{"formula": "Sc2Rh5ZnB2", "sg": "P4/mmm", "xc": "r2SCAN", "net magnetic moment μ [μ_B/atom]": 0.00}
{"formula": "Na2Al2As2O", "sg": "P-6m2", "case": "ISPIN = 1", "xc": "r2SCAN", "formation energy [eV/atom]": -1.23}